Calculated properties

[MACE-MPA-0 (machine-learned potential)] Y3GeC in Cmcm, neutral N interstitial, 30-atom cell, from the pure elements: defect formation energy = -2.23 eV
[OFR2] MgZr3N in Cmcm, neutral Zr on the Mg site, relative to the pure elements, supercell of 30 atoms (remark: doubtful: it includes the strain energy of another functional's geometry): defect formation energy = 0.21 eV
[HSE06] Sr2Pt4Ga3Sb in P-4m2, neutral Pt vacancy (site 1 of 3), 30-atom cell, from the pure elements (remark: doubtful: it includes the strain energy of another functional's geometry): defect formation energy = 1.41 eV
[MACE-MPA-0 (machine-learned potential)] In7AlP7As in Pm, neutral P vacancy (site 6 of 7), relative to the pure elements, supercell of 32 atoms: defect formation energy = 1.98 eV
[PBEsol] Sc2Ir3Sn2 in R3m, neutral Sn on the Ir site (site 2 of 3), relative to the pure elements, supercell of 28 atoms: defect formation energy = 2.48 eV
[vdW-DF2] InAl2N3 in Imm2, neutral H interstitial, relative to the pure elements, supercell of 54 atoms (remark: doubtful: it includes the strain energy of another functional's geometry): defect formation energy = 2.27 eV
[r2SCAN+D3(BJ)] CsAgAu2Se2 in C2/m, neutral Au vacancy, 36-atom cell, from the pure elements (remark: doubtful: it includes the strain energy of another functional's geometry): defect formation energy = 1.20 eV
[r2SCAN+D3(BJ)] Zr8Ga4CN3 in P-3m1, neutral interstitial C, relative to the pure elements, supercell of 48 atoms: defect formation energy = 1.70 eV